Simulation summary

According to PBEsol, W$_5$Si$_3$ (tungsten silicide) (#140) (W$_5$Si$_3$-type crystal, [001] shear loading on (110), cell otherwise free to relax) (remark: the same calculation in r2SCAN missed its lab check) has an ideal shear strength (first peak of the true stress) of 15.8 GPa.
According to HSE06 on r2SCAN geometries, an ordered alloy formed by replacing 1 out of every 8 N atoms with O in AlN (aluminum nitride) (#186) (wurtzite-derived Al$_8$N$_7$O supercell, neutral, Cm, under (10$\bar{1}$0)[$\bar{1}$2$\bar{1}$0] shear, other stress components fully relaxed) (remark: not checked against measurements; the cell distorts with no load, and only one orientation of that was followed; earlier instabilities weren't tested) has an ideal shear strength (estimated at r2SCAN's peak strain) of 17.3 GPa.